First-principles data

r²SCAN+rVV10 run on Nb2NSe2 in #166 finished: magnetic moment per atom = 0.0 μB per atom